La4PAsSb2 in P2/m
functional: DFT (r2SCAN)
remark: without LO-TO splitting
maximum zone-center phonon frequency (no LO-TO splitting): 205 cm⁻¹

AgMgSbO4 in I-4
functional: DFT (PBEsol)
formation enthalpy: -1.32 eV atom⁻¹

LaKSi₂O₆ in Fm3̄m
functional: hybrid DFT (HSE06)
formation enthalpy: -2.68 eV atom⁻¹

Mg₄PbTe₂Se₃ in Cm
functional: DFT (PBEsol)
electron effective mass m*: 0.70 mₑ

SrNa₂SbH in P4/mmm
functional: vdW-DF2
calculated bandgap energy: 0.32 eV

GeSiN2O in Cc, on the lattice of TiSiN2O
functional: DFT (r2SCAN)
average nearest-neighbor distance: 1.723 angstrom
mean Ge-site bond distance (CN = 4): 1.847 angstrom

ordered ReSTe₀.₇₅Se₀.₂₅ in R3m, -0.5% (0001) biaxial strain
functional: DFT (r2SCAN)
strain-induced change in total energy: 0.608 meV per atom
average in-plane normal stress (+ tensile, − compressive): -0.933 GPa

scandium indium gallium nitride ScInGaN₃ in P3m1
functional: DFT (r2SCAN)
formation enthalpy: -0.74 eV atom⁻¹